[PET-OMat-S (machine-learned potential)] Hf4BiAsP2 (P-6m2), Ta substituting for Hf (3-fold site), 1 in 16: substitution energy E_sub = 1.3 eV
[r2SCAN meta-GGA] monoclinic NbIr(001) surface (P2_1/m), 4.9 Å thick film: E_vac − E_F = 4.3 eV
[DD-RSH-CAM] SrCaSn2Te4 (P2/m): theoretical widest DOS gap near the Fermi level E_F = 1.580 eV, theoretical E_LUMO − E_HOMO = 1.580 eV
[r²SCAN+rVV10] monoclinic FeSeS (P2_1/c): effective mass of electrons = 1.65 mₑ